First-principles data

compound  space group  functional  computed band-gap energy [eV]
Fr2AgBi  Cmcm  r2SCAN+rVV10  0.79
Li3CuInSn2  R3m  r2SCAN  0.00